Calculated properties

Calculations on AlMe2F adsorbed on α-cristobalite SiO2(101) with 4.9 single silanols per nm² (associative (non-dissociative) adsorption at 0.61 nm⁻²) with HSE06-D3//r²SCAN+rVV10 (remark: the same calculation in r2SCAN+rVV10 missed its lab check; counts from the monomer, though the vapour can be largely dimers) yield an adsorption energy, defined as E(adsorbate/surface) − E(surface) − E(free adsorbate) of -1.59 eV.